Computed values

Formula; Case; Method; Remark; Work function shift relative to the uncoated surface [eV]
clean Cu(100) single-crystal surface; ordered monolayer of the phosphonic acid C10H6F17O3P (R-PO(OH)2 → RPO3H* + ½ H2, R = 1H,1H,2H,2H-perfluorodecyl), 1-molecule cell, 2.25 molecules/nm²; r²SCAN+rVV10 on rev-vdW-DF2 geometries; "this kind of calculation missed its lab check; such changes were mostly too negative"; -0.59